GGA-PBEsol predicts that Ga₂In₄P₅As [P3m1] (+1.5% [11̄00] uniaxial strain) has a strain energy per atom of 1.516 meV/atom and a uniaxial tensile stress (negative in compression) of 1.381 GPa.

vdW-DF2 predicts that HgPb3Se2Te2 [Cmmm] (+2.4% biaxial strain in the (010) plane) (remark: doubtful) has a strain energy per atom of 10.03 meV/atom.

Stillinger-Weber (force field) predicts that CdHg3Zn3Te7 [R3m] (-2.4% biaxial strain in the (0001) plane) has a strain energy per atom of 9.528 meV/atom and an average in-plane normal stress (+ tensile, − compressive) of -2.000 GPa.

EAM (force field) gives AuCu5 [Pmmn] (-0.75% uniaxial strain along [001]) a strain energy per atom of 0.338 meV/atom and a uniaxial tensile stress (negative in compression) of -1.162 GPa.

PET-OMat-S (machine-learned potential) gives RePd6Au2 [C2/m] (+0.5% biaxial strain in the (010) plane) a strain energy per atom of 0.408 meV/atom and an average in-plane normal stress (+ tensile, − compressive) of 0.838 GPa.

HSE12s gives BaIrO2 [Cmcm] (+2% biaxial strain in the (010) plane, other dimensions held) (remark: doubtful) a strain energy per atom of 8.852 meV/atom.

GGA-PBEsol predicts that MoTa₇ [P4/mmm] (biaxial ε∥ = +1%, (001) plane) (remark: doubtful) has a strain energy per atom of 2.664 meV/atom.

r²SCAN gives ordered Ge₀.₅Sn₀.₅Te [P4/mmm] (+1.5% shear, axes [001] and [110]) a strain energy per atom of 0.481 meV/atom and a shearing stress of 0.351 GPa.

GGA-PBEsol gives SnAlFe [I4mm] (biaxial ε∥ = +2.25%, (001) plane) (remark: doubtful) a strain energy per atom of 6.955 meV/atom.

PET-MAD-S 1.6 (machine-learned potential) gives V₇NbB₈ [C2] (biaxial ε∥ = +1%, (001) plane) a strain energy per atom of 3.502 meV/atom and an average in-plane normal stress (+ tensile, − compressive) of 5.955 GPa.

PET-OMAD-S (machine-learned potential) predicts that NiPt₂Zr₃Ge₃ [P3m1] (biaxial ε∥ = -0.5%, (112̄0) plane) has a strain energy per atom of 0.711 meV/atom and an average in-plane normal stress (+ tensile, − compressive) of -1.241 GPa.

MACE-MPA-0 (machine-learned potential) gives Ga₄AuPt₃Sr₂ [P4̄m2] (biaxial ε∥ = -1%, (001) plane) a strain energy per atom of 0.660 meV/atom and an average in-plane normal stress (+ tensile, − compressive) of -0.502 GPa.

GGA-PBEsol predicts that SrGaSiH [P3m1] (+2.4% biaxial strain in the (10-10) plane) has a strain energy per atom of 6.369 meV/atom and an average in-plane normal stress (+ tensile, − compressive) of 2.484 GPa.

MACE-MPA-0 (machine-learned potential) predicts that ZrHf₂O [Cc] (biaxial ε∥ = +0.5%, (001) plane) has a strain energy per atom of 0.742 meV/atom and an average in-plane normal stress (+ tensile, − compressive) of 1.356 GPa.

MACE-MPA-0 (machine-learned potential) predicts that PbNb₅ [Cmmm] (under biaxial strain of +1% in the (010) plane, other dimensions fixed) has a strain energy per atom of 4.586 meV/atom and an average in-plane normal stress (+ tensile, − compressive) of 3.757 GPa.

MACE-MPA-0 (machine-learned potential) predicts that Au4Ga3Bi3 [P3m1] (+1% biaxial strain in the (0001) plane, other dimensions held) has a strain energy per atom of 1.847 meV/atom and an average in-plane normal stress (+ tensile, − compressive) of 1.197 GPa.

PET-OMat-S (machine-learned potential) gives Cu3Au-type Ni₃Pt (+1.5% [110] uniaxial strain) a strain energy per atom of 1.933 meV/atom and a uniaxial tensile stress (negative in compression) of 3.300 GPa.

SevenNet-0 (machine-learned potential) predicts that Nb2V3Fe [R-3m] (+1.6% biaxial strain in the (0001) plane, other dimensions held) has a strain energy per atom of 9.497 meV/atom and an average in-plane normal stress (+ tensile, − compressive) of 6.338 GPa.

r²SCAN predicts that Zn₂Cd₆Se₅Te₃ [P3m1] (+0.75% shear, axes [0001] and [11̄00]) has a strain energy per atom of 0.064 meV/atom and a shearing stress of 0.101 GPa.

SCAN+rVV10 predicts that Ag₂SiTe₃ [Imm2] (-0.75% [100] uniaxial strain) has a strain energy per atom of 0.206 meV/atom and a uniaxial tensile stress (negative in compression) of -0.288 GPa.

PET-OMat-S (machine-learned potential) predicts that InSnO3 [P-31m] (-1.6% biaxial strain in the (0001) plane) has a strain energy per atom of 4.428 meV/atom and an average in-plane normal stress (+ tensile, − compressive) of -2.558 GPa.

MACE-MPA-0 (machine-learned potential) predicts that TaTi₅Sb₂ [P4̄m2] (+2% [001] uniaxial strain) has a strain energy per atom of 4.287 meV/atom and a uniaxial tensile stress (negative in compression) of 3.864 GPa.

SevenNet-0 (machine-learned potential) predicts that Pd₆FeSb [P4/mmm] (under biaxial strain of +3% in the (001) plane, other dimensions fixed) has a strain energy per atom of 26.05 meV/atom and an average in-plane normal stress (+ tensile, − compressive) of 8.115 GPa.

PET-OMAD-S (machine-learned potential) predicts that fcc Ir [Fm-3m] (-3% biaxial strain in the (110) plane) has a strain energy per atom of 69.80 meV/atom and an average in-plane normal stress (+ tensile, − compressive) of -26.73 GPa.

GGA-PBEsol predicts that Pd4Ag5 [Immm] (-1.5% biaxial strain in the (100) plane) (remark: doubtful) has a strain energy per atom of 5.193 meV/atom.

PET-OMat-S (machine-learned potential) gives Ti8C2N3 [C2/m] (-0.75% biaxial strain in the (001) plane) a strain energy per atom of 1.670 meV/atom and an average in-plane normal stress (+ tensile, − compressive) of -2.978 GPa.

GGA-PBEsol predicts that PbGeTe₆ [P4/mmm] (biaxial ε∥ = +2.4%, (110) plane) (remark: doubtful) has a strain energy per atom of 6.101 meV/atom.

SevenNet-0 (machine-learned potential) predicts that Mn8CoNi3Al4 [P-43m] (+1.6% uniaxial strain along [110], other dimensions held) has a strain energy per atom of 1.354 meV/atom and a uniaxial tensile stress (negative in compression) of 2.339 GPa.

SevenNet-0 (machine-learned potential) predicts that sodium niobium oxide [P4mm] (+5.4% shear, axes [001] and [110]) has a strain energy per atom of 5.190 meV/atom and a shearing stress of 2.445 GPa.

PET-OMAD-S+D3(BJ) (machine-learned potential) predicts that GaSr₂P₂O₈F₂ [P2₁/c] (under biaxial strain of +1.5% in the (001) plane, other dimensions fixed) has a strain energy per atom of 3.424 meV/atom and an average in-plane normal stress (+ tensile, − compressive) of 2.804 GPa.

PBEsol+D3(BJ) gives dimagnesium silicide [Fm3̄m] (+0.8% [111] uniaxial strain) a strain energy per atom of 0.967 meV/atom and a uniaxial tensile stress (negative in compression) of 0.912 GPa.

r2SCAN+D3(BJ) gives HgI [I4/mmm] (-1% biaxial strain in the (001) plane) a strain energy per atom of 0.693 meV/atom and an average in-plane normal stress (+ tensile, − compressive) of -0.297 GPa.